DFT results

At the DFT (r2SCAN) level, a (110)-oriented Ca1 Cu1 Ga1 La1 surface [F-43m, No. 216] (t_film = 10.2 Å) shows an average nearest-neighbor distance of 2.956 angstrom, a geometric slab thickness excluding atomic radii of 8.162 angstrom and a minimum distance between any two atoms of 2.894 angstrom.
At the DFT (r2SCAN) level, a (10-11)-oriented Au1 Pt2 Sn4 surface [R-3m, No. 166] (t_film = 11.3 Å) shows an average nearest-neighbor distance of 2.722 angstrom, a geometric slab thickness excluding atomic radii of 9.800 angstrom and a minimum distance between any two atoms of 2.665 angstrom.
At the DFT (r2SCAN) level, a (100)-oriented Ba1 Sc1 Sn1 surface [P4/nmm, No. 129] (t_film = 5.0 Å) shows an average nearest-neighbor distance of 3.086 angstrom, a geometric slab thickness excluding atomic radii of 3.254 angstrom and a minimum distance between any two atoms of 2.863 angstrom.
According to DFT (r2SCAN), the (100) surface of CaRh2Al2 [P4/nmm] (8.5 Å film) has an average nearest-neighbor distance of 2.536 angstrom, a geometric slab thickness excluding atomic radii of 6.465 angstrom and a minimum distance between any two atoms of 2.383 angstrom.
According to DFT (PBEsol), a (10-10) thin film of Mn4 Ti1 Zr1 (thickness ~12 Å, Fe replacing the outermost Mn atoms) (remark: doubtful) has an average nearest-neighbor distance of 2.455 angstrom, a vertical distance between the top and bottom atoms of 11.20 angstrom and a separation between a replacement atom and the closest atom in the rest of the thin film of 2.365 angstrom.
According to hybrid DFT (HSE06), a (100)-oriented Cs1 Na1 S2 Zn1 surface [C2/c, No. 15] (t_film = 10.0 Å) has an average nearest-neighbor distance of 2.612 angstrom, a geometric slab thickness excluding atomic radii of 8.993 angstrom and a minimum distance between any two atoms of 2.298 angstrom.
According to DFT (r2SCAN), the (101) surface of La4RhPd [P4/mcc] (4.7 Å film) has an average nearest-neighbor distance of 2.789 angstrom, a geometric slab thickness excluding atomic radii of 3.420 angstrom and a minimum distance between any two atoms of 2.655 angstrom.
According to DFT (PBEsol), a (110)-oriented Au1 Cu1 F6 surface [P21/c, No. 14] (t_film = 8.6 Å) has an average nearest-neighbor distance of 1.891 angstrom, a geometric slab thickness excluding atomic radii of 8.925 angstrom and a minimum distance between any two atoms of 1.740 angstrom.